Computed values

Compound; System; Method; Remark; Total magnetic moment per cell [μB]; Largest atomic spin magnetic moment [μB]
alpha-molybdenum ditelluride; Ge at the Mo position, 1 in every 8 substituted; revPBE0; doubtful: the moment doesn't fit the electron count, so bands are partly filled on this k-mesh; 1; 0.408